DFT results

## Ga4S2Se3Te (Pm)
rev-vdW-DF2 results
first-shell ⟨d⟩ at the Ga site: 2.537 Å

## AlGa₂N₂P (P3m1)
DFT-r2SCAN results
remark: doubtful: the result may have an error that comes from the set-up or the analysis
first-shell ⟨d⟩ at the Ga site: 2.082 Å

## Ga4N3P (Amm2)
DFT-r2SCAN results
remark: doubtful: the result may have an error that comes from the set-up or the analysis
first-shell ⟨d⟩ at the Ga site: 2.046 Å

## Ga₅GeY₄ (C2/m)
DFT-r2SCAN results
first-shell ⟨d⟩ at the Ga site: 2.900 Å

## CoGa₂Ni (Pm)
DFT-PBEsol results
first-shell ⟨d⟩ at the Ga site: 2.488 Å

## Ga7Ge5 (Cm)
DFT-r2SCAN results
first-shell ⟨d⟩ at the Ga site: 2.859 Å

## Ga2O3 (C2/m)
DFT-r2SCAN results
first-shell ⟨d⟩ at the Ga site: 2.228 Å